hydroxylated (101) face of α-cristobalite SiO₂ with 4.9 OH nm⁻² present as single silanols, band of the symmetric In-C stretch of CH3 bonded to In (one mode per cell) at the reacting site after the step Hf-O-H* + InMe3 → Hf-O-InMe2* + CH4 (earlier: HfCl4 binds at O-H and loses Cl as HCl, then H2O replaces the grafted group's Cl with OH, releasing HCl (three times)), A_cell = 1.6 nm² | rev-vdW-DF2 (remark: not checked against measurements; the product may have lower forms) | IR intensity per cell with the field normal to the surface 0.0 km/mol
(2×1) reconstruction of clean Si(001), band of the Sb-H stretch of SbH2 bonded to Si (the lower in wavenumber of 2 such; one mode per cell) at the reacting site after the step SbH3(g) → SbH2* + H* (at the two atoms of one dimer (bare Si and bare Si)), A_cell = 2.4 nm² | rev-vdW-DF2 (remark: not checked against measurements; the product may have lower forms) | IR intensity per cell with the field normal to the surface 2.2 km/mol
β-Si3N4(0001) with 6.0 NH2 and 6.0 NH per nm², band of the Si-N stretch of NH2 bonded to Si (mixed with the motion of the slab's own bonds; 4 modes per cell) at the reacting site before the step N-H* + Hf(MeCp)2Me(OMe) → N-Hf(MeCp)2(OMe)* + CH4, 1.5 nm² cell | r²SCAN+rVV10 (remark: not checked against measurements) | IR intensity per cell with the field normal to the surface 90 km/mol
(1̄11) facet of monoclinic HfO₂ hydroxylated to 2.3 terminal and 2.3 bridging OH sites per nm², band of the O-H stretch of hydrogen-bonded OH bonded to two Hf (3 modes per cell) at the reacting site before the step O-H* + TaCl5 → O-TaCl4* + HCl, A_cell = 1.3 nm² | DFT (PBEsol) (remark: not checked against measurements; rough, from few k-points) | IR intensity per cell summed over both in-plane directions 7500 km/mol
amorphous InGaZnO4 with 6.9 OH per nm², band of the O-H stretch of OH bonded to Ga (one mode per cell) at the reacting site before the step O-H* + O-SiH2(NEt2)* → (O)2SiH2* + HNEt2 (earlier: SiH2(NEt2)2 binds at O-H and loses NEt2 as HNEt2), 1.2 nm² cell | DFT (PBEsol) (remark: not checked against measurements; one small patch, and a learned potential made the glass) | IR intensity per cell with the field normal to the surface 2.5 km/mol
Mo(110) with no preadsorbed species, band of the symmetric Mo-F stretch of F bonded to three Mo (one mode per cell) at the reacting site after the step WF6 → WF5* + F*, A_cell = 1.1 nm² | r²SCAN+rVV10 (remark: not checked against measurements; the product may have lower forms) | IR intensity per cell with the field normal to the surface 2.1 km/mol
hydroxylated α-Al2O3(0001), with 15.3 bridging OH per nm², band of the bend of OH bonded to two Al (the 3rd highest in wavenumber of 3 such; one mode per cell) at the reacting site before the step O-H* + HfBr4 → O-HfBr3* + HBr, 1.4 nm² cell | rev-vdW-DF2 (remark: not checked against measurements; less sure, as it couples to atoms that were held) | IR intensity per cell with the field normal to the surface 2.9 km/mol